- La6RuGe2 in P-62m: r2SCAN meta-GGA avg. Bader charge (La) 0.98 e, avg. Bader charge (Ru) -2.06 e, avg. Bader charge (Ge) -1.90 e
- V13Mn3 in Amm2: r2SCAN meta-GGA avg. Bader charge (V) 0.18 e, avg. Bader charge (Mn) -0.76 e
- TlF3 in Im-3: r2SCAN meta-GGA avg. Bader charge (Tl) 2.01 e, avg. Bader charge (F) -0.67 e
- YPdZn in Pnma: r2SCAN meta-GGA avg. Bader charge (Y) 1.68 e, avg. Bader charge (Pd) -1.47 e, avg. Bader charge (Zn) -0.22 e